DFT results

| Compound | Symmetry | Case | Method | Remark | Result | expt. |
|---|---|---|---|---|---|---|
| BaMgO2 | #152 | - | DFT (PBEsol) | - | density 4.816 g/cm³; mean distance to the nearest neighbour 2.122 Å; lattice constant a 5.868 Å; lattice constant c 6.715 Å; shortest distance from Mg to another atom 1.945 Å | - |
| ZnO | F-43m | - | DFT (r2SCAN) | - | density 5.728 g/cm³; mean distance to the nearest neighbour 1.971 Å; lattice constant a 4.553 Å; mean distance from the Zn site to its 4 nearest neighbours 1.971 Å | a = 4.47 Å (zinc-blende); ZnO (hexagonal, P63mc): density = 5606 kg/m³, or 5.606 g/cm³ (293 K) |
| InGaN2 | P2/m | - | DFT (r2SCAN) | - | density 7.985 g/cm³; mean distance to the nearest neighbour 2.170 Å; lattice constant a 5.484 Å; lattice constant b 3.141 Å; lattice constant c 7.699 Å; β of the conventional cell 90.03 ° | - |
| VFe2Cu | #119 | - | DFT (r2SCAN) | doubtful | density 7.755 g/cm³; mean distance to the nearest neighbour 2.503 Å; lattice constant a 3.540 Å; lattice constant c 7.730 Å; mean distance from the Fe site to its 12 nearest neighbours 2.581 Å | - |
| PbO | P63/mmc | - | DFT (r2SCAN) | - | density 10.63 g/cm³; mean distance to the nearest neighbour 2.596 Å; lattice constant a 3.577 Å; lattice constant c 6.294 Å; mean distance from the Pb site to its 6 nearest neighbours 2.596 Å | PbO (litharge, tetragonal, P4/nmm): density = 9.334 g/cm³ (X-ray) |
| Lu4S2TeSeH4 | #12 | - | DFT (r2SCAN) | - | density 8.676 g/cm³; mean distance to the nearest neighbour 2.379 Å; lattice constant a 16.75 Å; lattice constant b 3.729 Å; lattice constant c 6.473 Å; β of the conventional cell 112.7 ° | - |
| In2PN | P3m1 | - | DFT (r2SCAN) | - | density 5.619 g/cm³; mean distance to the nearest neighbour 2.301 Å; lattice constant a 3.859 Å; lattice constant c 18.88 Å; mean distance from the N site to its 4 nearest neighbours 2.258 Å | - |
| Al2CTe | I-42d | - | DFT (r2SCAN) | - | density 4.305 g/cm³; mean distance to the nearest neighbour 2.176 Å; lattice constant a 5.453 Å; lattice constant c 10.04 Å; mean distance from the Te site to its 4 nearest neighbours 2.719 Å | - |
| YAu | Cmcm | - | DFT (r2SCAN) | - | density 9.977 g/cm³; mean distance to the nearest neighbour 3.006 Å; lattice constant a 3.750 Å; lattice constant b 10.97 Å; lattice constant c 4.626 Å; mean distance from the Au site to its 2 nearest neighbours 3.005 Å | - |
| TiO2 | Ibam | - | DFT (PBEsol) | doubtful | density 2.266 g/cm³; lattice constant a 5.681 Å; lattice constant b 12.27 Å | TiO2 (phase not stated): density = 4170 kg/m³, or 4.17 g/cm³ (rhombic form) |
| BaAg2S2 | #141 | - | hybrid DFT (HSE06) | - | density 5.089 g/cm³; mean distance to the nearest neighbour 2.531 Å; lattice constant a 6.464 Å; lattice constant c 13.03 Å; mean distance from the S site to its 2 nearest neighbours 2.379 Å | - |
| NbCu4 | #87 | - | DFT (r2SCAN) | - | density 8.985 g/cm³; mean distance to the nearest neighbour 2.474 Å; lattice constant a 5.682 Å; lattice constant c 3.974 Å; mean distance from the Nb site to its 12 nearest neighbours 2.652 Å | - |
| MgHfZn2 | Fm-3m | - | DFT (r2SCAN) | - | density 8.090 g/cm³; mean distance to the nearest neighbour 2.812 Å; lattice constant a 6.494 Å; mean distance from the Hf site to its 8 nearest neighbours 2.812 Å | - |
| YTaN2O | #42 | - | hybrid DFT (HSE06) | - | density 8.481 g/cm³; mean distance to the nearest neighbour 2.052 Å; lattice constant a 7.707 Å; lattice constant b 8.048 Å; lattice constant c 7.926 Å; mean distance from the Y site to its 8 nearest neighbours 2.597 Å | - |
| MgGaAlO4 | Imma | - | hybrid DFT (HSE06) | - | density 4.442 g/cm³; mean distance to the nearest neighbour 1.934 Å; lattice constant a 5.762 Å; lattice constant b 5.839 Å; lattice constant c 8.223 Å; mean distance from the Ga site to its 6 nearest neighbours 1.984 Å | - |
| BaCrF6 | #148 | - | DFT (PBEsol) | - | density 3.288 g/cm³; mean distance to the nearest neighbour 1.917 Å; lattice constant a 5.935 Å; lattice constant c 15.06 Å; mean distance from the Ba site to its 6 nearest neighbours 2.573 Å | - |
| MgYIr2In2 | #164 | - | DFT (r2SCAN) | - | density 10.16 g/cm³; mean distance to the nearest neighbour 2.807 Å; lattice constant a 4.610 Å; lattice constant c 6.456 Å; mean distance from the In site to its 10 nearest neighbours 2.956 Å | - |
| La3YSc4S12 | Pm | - | DFT (r2SCAN) | - | density 3.950 g/cm³; mean distance to the nearest neighbour 2.607 Å; lattice constant a 6.538 Å; lattice constant b 9.609 Å; lattice constant c 7.162 Å; β of the conventional cell 90.32 ° | - |
| ZnSb2 | Immm | - | DFT (r2SCAN) | - | density 6.919 g/cm³; mean distance to the nearest neighbour 2.845 Å; lattice constant a 4.148 Å; lattice constant b 5.908 Å; lattice constant c 12.10 Å; mean distance from the Zn site to its 8 nearest neighbours 3.143 Å | - |
| KTlAu4Nb2S8 | #6 | - | DFT (PBEsol) | - | density 5.875 g/cm³; mean distance to the nearest neighbour 2.459 Å; lattice constant a 5.776 Å; lattice constant b 8.001 Å; lattice constant c 9.284 Å; β of the conventional cell 103.9 ° | - |
| ordered Mg0.125Cd0.875Te | #156 | - | DFT (r2SCAN) | - | density 5.417 g/cm³; mean distance to the nearest neighbour 2.827 Å; lattice constant a 9.249 Å; lattice constant c 7.580 Å; mean distance from the Te site to its 4 nearest neighbours 2.836 Å | - |
| AgSbO3 | #12 | - | DFT (r2SCAN) | - | density 6.520 g/cm³; mean distance to the nearest neighbour 2.064 Å; lattice constant a 5.392 Å; lattice constant b 9.200 Å; lattice constant c 6.249 Å; β of the conventional cell 114.2 ° | - |
| Mg2AuAg | #123 | - | DFT (r2SCAN) | - | density 8.296 g/cm³; mean distance to the nearest neighbour 2.844 Å; lattice constant a 4.581 Å; lattice constant c 3.371 Å; shortest distance from Au to another atom 2.844 Å | - |
| WRuIrCu | Pmmm | - | DFT (r2SCAN) | - | density 16.25 g/cm³; mean distance to the nearest neighbour 2.635 Å; lattice constant a 3.550 Å; lattice constant b 3.894 Å; lattice constant c 3.996 Å; mean distance from the Cu site to its 12 nearest neighbours 2.699 Å | - |
| In4Sn4BiSb3 | #215 | - | DFT (r2SCAN) | - | density 6.392 g/cm³; mean distance to the nearest neighbour 3.147 Å; lattice constant a 7.318 Å; mean distance from Bi to its 4 nearest neighbours 3.235 Å; mean distance from Sb to its 4 nearest neighbours 3.147 Å | - |
| W3Cr5 | #123 | - | DFT (r2SCAN) | - | density 12.83 g/cm³; mean distance to the nearest neighbour 2.555 Å; lattice constant a 2.975 Å; lattice constant c 11.87 Å; mean distance from the W site to its 8 nearest neighbours 2.594 Å | - |
| double perovskite Sr2AlTaO6 | #225 | -1.2% uniaxial strain parallel to [001] | hybrid DFT (HSE06) | - | density 6.797 g/cm³; mean distance to the nearest neighbour 2.078 Å; shortest distance from Al to its first shell of neighbours 1.881 Å; longest distance from Al to its first shell of neighbours 1.925 Å; mean transverse strain 0.339 % | - |
| Mg4Pt3AuSb4 | P-43m | - | DFT (r2SCAN) | - | density 8.947 g/cm³; mean distance to the nearest neighbour 2.728 Å; lattice constant a 6.330 Å; mean distance from Pt to its 8 nearest neighbours 2.727 Å; mean distance from Au to its 8 nearest neighbours 2.784 Å | - |
| RbRaF6 | Pm-3 | +1% uniaxial strain along [001] | DFT (r2SCAN) | - | density 5.029 g/cm³; mean distance to the nearest neighbour 2.260 Å; shortest distance from Ra to its first shell of neighbours 2.786 Å; longest distance from Ra to its first shell of neighbours 2.807 Å; mean transverse strain -0.368 % | - |
| antiperovskite Lu3AlC | - | - | DFT (r2SCAN) | - | density 8.921 g/cm³; mean distance to the nearest neighbour 2.554 Å; lattice constant a 4.717 Å; mean distance from the Lu site to its 2 nearest neighbours 2.359 Å | - |
| V3Ge2Sn | #44 | - | DFT (r2SCAN) | doubtful | density 6.123 g/cm³; mean distance to the nearest neighbour 2.615 Å; lattice constant a 3.187 Å; lattice constant b 4.048 Å; lattice constant c 17.52 Å; mean distance from the V site to its 4 nearest neighbours 2.605 Å | - |
| LaCaCu2Ga2 | P-3m1 | - | DFT (r2SCAN) | - | density 5.726 g/cm³; mean distance to the nearest neighbour 2.720 Å; lattice constant a 4.307 Å; lattice constant c 8.044 Å; mean distance from the La site to its 12 nearest neighbours 3.242 Å | - |